crystal	symmetry	method	average volume per atom [Å³/atom]
orthorhombic CsTl2AgI4	No. 63	r2SCAN+rVV10	42.8